Q: What does DFT-PBEsol give for Sn3PbS8 (space group P422) (remark: doubtful: the cell and its end members may not have kept one structure)?
A: The energy of mixing from PbS2 and SnS2 in the I4/mcm structure is 0.995 meV/atom.